Computed values

GaN(0001) with co-adsorbed H on surrounding sites, reaction N2H4(g) + Cl* → N2H3* + HCl(g) (exchange with a surface group; the molecule's H atom bonds to the surface group's Cl atom, and the rest of the molecule stays on the surface) at a surface Ga atom, three out of four top-layer atoms carry H, as does an Ga next to the site, 1.05 nm² simulation cell by r²SCAN+rVV10 (remark: the saddle covers only part of the step) => transition-state Bader charge of the reacting Ga atom 1.66 e, transition-state Bader charge of the reacting Cl atom -0.64 e, transition-state Bader charge of the reacting N atom -0.69 e, transition-state Bader charge of the reacting H atom 0.38 e